DFT results

DFT-r2SCAN gives an O atom (bonded to 1 Ga and 2 Zn; 3.02 Å from the defect) at an O vacancy holding one H (charge -1; as H on metal; the missing O was bonded to 4 Zn; nearest metals Zn at 1.4 Å, Zn at 1.6 Å, Zn at 1.8 Å, Zn at 2.2 Å and Zn at 3.6 Å) in Ga-Zn-O in the amorphous phase (Ga:Zn at. ratio 1:5) (remark: such values missed their lab check; a learned potential made the glass; metals trap two of the electrons, and in HSE06 such forms are almost never as stable as charge +1; the sign means little, as η is near 1) a ¹⁷O C_Q of 3.42 MHz and a η_Q of 0.94. r2SCAN+rVV10//rev-vdW-DF2 gives the reaction Rh(MeCp)(chd)* → Rh(cyclo[C(CH2)CHCHCHCH])(chd)* + H* on Rh(211) (chd: 1,3-cyclohexadiene) (remark: the same calculation in rev-vdW-DF2 missed its lab check; the slab's lower magnetic state isn't used) an activation barrier relative to the adsorbed reactant of 0.43 eV and a saddle-point energy with respect to the gaseous reactant of -3.27 eV. r2SCAN+rVV10 predicts that vacancy-compensated Sc-doped Pca2₁ Hf0.5Zr0.5O2, Sc on 6.25% of cation sites and vacancies on 1.56% of O sites ((111) epitaxial film, biaxial strain of -1%, alloy modelled by one Hf15Zr15Sc2O63 SQS, spatially uniform switching by oxygen transit through the metal planes, via Pbcm) has a volume per cation site at the transition state of 32.63 Å^3 and a calculated VBM–CBM gap (at the transition state) of 3.8 eV. DFT-r2SCAN predicts that an O atom (bonded to 3 In; to 4 In without the defect; 3.60 Å from the defect) at an O vacancy (charge 0; the missing O was bonded to 3 In and 1 Zn; nearest metals In at 1.5 Å, In at 2.0 Å, Zn at 2.8 Å, In at 2.8 Å and In at 3.3 Å) in InGaZnO4 (amorphous, low density, 5.24 g/cm³) (remark: such values missed their lab check; a learned potential made the glass; the sign means little, as η is near 1) has a ¹⁷O C_Q of -2.93 MHz and a η_Q of 0.95.